First-principles data

[r²SCAN] Ca2CeHfP4 (No. 10): calculated least direct gap with spin-orbit coupling = 0.33 eV
[r²SCAN] BiAuO2 (No. 166): calculated least direct gap with spin-orbit coupling = 1.38 eV
[r²SCAN+rVV10] HTeO3 (No. 33): calculated least direct gap with spin-orbit coupling = 3.11 eV
[r²SCAN] NaCl-type radium oxide: calculated least direct gap with spin-orbit coupling = 2.11 eV
[r²SCAN+rVV10] C12H14Cl4N2O2U (No. 2): calculated least direct gap with spin-orbit coupling = 2.35 eV
[r²SCAN+rVV10] Mg2GeTe4 (No. 62): calculated least direct gap with spin-orbit coupling = 0.63 eV
[r²SCAN+rVV10] Na3RaAs2 (No. 71): calculated least direct gap with spin-orbit coupling = 1.04 eV
[r²SCAN] RbPt2S3 (R-3m): calculated least direct gap with spin-orbit coupling = 1.35 eV
[r²SCAN+rVV10] Rb3Au3Sb2 (No. 166): calculated least direct gap with spin-orbit coupling = 1.30 eV
[r²SCAN] Ra2OsO6 (No. 225): calculated least direct gap with spin-orbit coupling = 1.45 eV
[r²SCAN] NaLiPbO3 (No. 12): calculated least direct gap with spin-orbit coupling = 2.07 eV
[r²SCAN+rVV10] Cs4HTeI (No. 107): calculated least direct gap with spin-orbit coupling = 2.27 eV
[r²SCAN] Hf2ON2 (No. 1): calculated least direct gap with spin-orbit coupling = 2.48 eV
[r²SCAN+rVV10] BaPtCl6 (R-3m): calculated least direct gap with spin-orbit coupling = 1.76 eV
[r²SCAN] BaSrInSbO6 (No. 216): calculated least direct gap with spin-orbit coupling = 1.93 eV
[r²SCAN+rVV10] CsRb2PbBr5 (No. 71): calculated least direct gap with spin-orbit coupling = 2.49 eV